Calculated properties

At the PBE0-D3(BJ)//ωB97X-D3(BJ) level, Co(tmeda)Cl2 + OH → Co(CH3N(CH2)CH2CH2N(CH3)CH3)Cl2 + H2O (gas-phase abstraction) (tmeda: tetramethylethylenediamine) (remark: the same calculation in ωB97M-V missed its lab check on activation energies; spin-contaminated; a far lower saddle may exist) shows a ΔH‡(298 K) relative to separated reactants on the triplet surface of -56.2 kJ mol⁻¹. At the r2SCAN+rVV10 level, the reaction SiH3(NiPr2) → SiH3* + NiPr2* (dissociative adsorption) on Si(100)-p(2×2), bare, with buckled dimers (simulation cell of area 1.18 nm²) (remark: the path was followed in a higher electronic state) shows a length of the new Si-Si bond in the product of 2.34 Å and a length of the new nitrogen–silicon bond in the reaction product of 1.73 Å. At the ωB97M-V//ωB97X-D3(BJ) level, the gas-phase dissociation SbCl3(py)⁺ → SbCl2(py) + Cl⁺ (py: pyridine) (remark: not checked against measurements) shows a D(0 K) of 7.80 eV. At the BEEF-vdW on rev-vdW-DF2 geometries level, an ordered monolayer of the carboxylic acid C8H8O2 (R-COOH → RCOO* + ½ H2, R = benzyl) on bare Al(111) surface (4.15 molecules per square nanometre, with 2 in the computational cell) (remark: this kind of calculation missed its lab check; such changes were mostly too negative; a thicker slab binds a little more weakly) shows a work function shift relative to the uncoated surface of -1.17 eV. At the DFT (r2SCAN) level, the substitutional-interstitial Si-C pair (Si on the Ru site) in Ru (P63/mmc) (supercell with 96 lattice sites) (remark: not checked against measurements; the interaction reaches far, so further shells and periodic images may matter) shows a binding energy (most stable structure identified, positive for attraction and negative for repulsion) of 0.133 eV. According to DD-PBE0 on HSE06 geometries, B on Si's site next to Mg on Si's site in 4H-SiC (P63mc) (4H polytype, charge -2, spin 1/2, on the quasi-cubic site of Si and the quasi-cubic site of Si, about C1 symmetry, nucleus: Si with 4 C at 1.87 to 1.90 Å, 1.87 Å from the atom with the most spin) has a net spin within the atom's Voronoi cell of 0.007 electrons. At the DD-PBE0 on HSE06 geometries level, a Sc_Hf-Sc_Hf pair in HfZrO4 (Pc) (polar orthorhombic phase, Hf and Zr in alternate (001) planes, charge -1, spin 1/2, about C1 symmetry, nucleus: Sc with 7 O at 2.11 to 2.31 Å, part of the defect, 2.15 Å from the atom with the most spin) (remark: this charge is never the stable one) shows a net spin within the atom's Voronoi cell of -0.011 electrons. According to hybrid DFT (HSE06), Al substituting for Si close to the interface of SiO2 with the polar 4H-SiC surfaces (3.2 Å into 4H-SiC from interface 1 (Si face, (0001), 4H-SiC/SiO2), site bonded to 4 C) (remark: one site in one model; shallow levels aren't counted; a charge may be bound only by the small cell) has a most stable defect charge state at the valence-band edge of 4H-SiC of 0.00 e and an equilibrium defect charge with E_F aligned to the bottom of the conduction band of 4H-SiC of -1 e. According to PBEsol on r2SCAN geometries, Pd migration by the vacancy mechanism in RuTi (Pm-3m) (on Ti's site, paired with a vacancy of Ti) (remark: not checked against measurements; may not be converged with the cell's size) has a solute–vacancy binding enthalpy at 0 K (positive when the pair is bound) of -0.38 eV. According to PBEsol ΔSCF on r2SCAN+rVV10 geometries, a surface Co atom (bonded to H and 9 Co, and to C of the adsorbate; level with the adsorbate-free surface's top heavy atom; one of 2 alike) beside intact adsorbed MgCp2 on bare Co(0001) (coverage 1.19 per nm²) (remark: its lab check passed, but had no case like this; partly dissociated, with a bond stretched by over 18%; at best metastable, as a reacted form is lower; about the mean of a spin-split line) has a cobalt 2p3/2 core-electron binding energy shift (ΔCEBE) from the same level in the substrate of -0.18 eV. According to PBEsol on rescaled r2SCAN geometries, the Ti-F pair (Ti on Mo's site and F off-centre on a vacant Mo site) in Mo (Im-3m) (108-site supercell) (remark: not checked against measurements; may include binding to the vacancy beside F; only an order of magnitude, with no vibrational entropy) has a log₁₀ K_pair at 100 °C (dilute-limit equilibrium ratio of pair concentration to the product of isolated-solute concentrations, all per host atom) of 5.7 and a log₁₀ K_pair at 400 °C (dilute-limit equilibrium ratio of pair concentration to the product of isolated-solute concentrations, all per host atom) of 3.5. According to RPBE//rev-vdW-DF2, CH3NHCH* → CH3NHC* + H* on Co/Si-terminated CoSi2(110) (remark: not checked against measurements) has a reaction energy E_rxn, non-interacting separate adsorbates of 0.37 eV. At the r2SCAN+rVV10 level, the reaction O-H* + SiMe3(NHSiMe3) → O-SiMe3* + SiMe3(NH2) (first ligand exchange) on hydroxylated monoclinic HfO2(-111), with 2.3 terminal OH and 2.3 bridging OH per nm² (1.31 nm² cell) (remark: not checked against measurements; other bonds change too) shows an overall reaction energy, from separated reactants to separated products of -0.92 eV, a reaction energy ΔE, separated reactants → adsorbed products (before desorption) of -2.21 eV and an E_des of the gaseous product of 1.29 eV. At the transition-state theory on r2SCAN+rVV10 level, one He atom in TiSi2O6 (amorphous) (at one cell's bottleneck, in a ring of 3 Ti, 3 Si and 6 O atoms, centred 2.24 Å from the nearest atom of the undisturbed glass, closest contact He to O 2.38 Å) (remark: not checked against measurements; a learned potential made the glass; uncertain by an order of magnitude or more; a real film may be far more permeable) shows a log₁₀ gas permeability in mol·m/(m²·s·Pa), that cell, dilute limit, 25 °C of -18.2, a log₁₀ gas permeability in mol·m/(m²·s·Pa), that cell, dilute limit, 200 °C of -16.4, a log₁₀ gas permeability in mol·m/(m²·s·Pa), that cell, dilute limit, 400 °C of -15.4 and a log₁₀ gas permeability in mol·m/(m²·s·Pa), that cell, dilute limit, 900 °C of -14.4. At the DFT (r2SCAN) level, a Ga atom (bonded to 4 O; 3.08 Å from the defect) at an O vacancy holding two H (charge +2; as one H on metal and a hydroxyl; the missing O was bonded to 3 Ga; nearest metals Ga at 1.9 Å, Ga at 2.0 Å, Ga at 2.4 Å, In at 3.3 Å and Ga at 3.3 Å) in amorphous oxide of In and Ga in the atomic ratio 1:1 (remark: such values missed their lab check; a learned potential made the glass) shows a ⁷¹Ga quadrupolar coupling constant C_Q of 14.0 MHz and a η (EFG) of 0.46. According to LAK on r2SCAN geometries, a Zn atom (bonded to 4 O; 3.52 Å from the defect) at an O vacancy (charge +2; the missing O was bonded to 1 In and 3 Zn; nearest metals Zn at 2.1 Å, Zn at 2.1 Å, In at 2.5 Å, Zn at 2.8 Å and In at 3.3 Å) in amorphous In-Zn oxide (In:Zn = 1:3) (remark: such values missed their lab check; a learned potential made the glass) has a ⁶⁷Zn quadrupolar coupling constant C_Q of -17.2 MHz.